Calculated properties

PBEsol ΔSCF on HSE06 geometries run on SiO2 on (001) silicon (model 3), Si atom (bonded to 3 O at 1.63 to 1.65 Å and 1 Si at 2.53 Å; 1.3 Å from the defect's centre; 4.6 Å into the amorphous SiO2 from the interface) at an O vacancy (charge 0; 5.6 Å into the amorphous SiO2 from the interface) in a stack (remark: atoms' shifts narrowly missed their lab check; one small model of the interface; the frozen core made Si's shifts 12% too large in test molecules; includes this model's interface dipole) finished: core-level Si 2p binding-energy shift (relative to the mean line inside the Si without the defect) = 3.27 eV, initial-state part of the Si 2p shift (relative to the mean line inside the Si without the defect) = 1.62 eV, final-state (screening) part of the Si 2p shift (relative to the mean line inside the Si without the defect) = 1.65 eV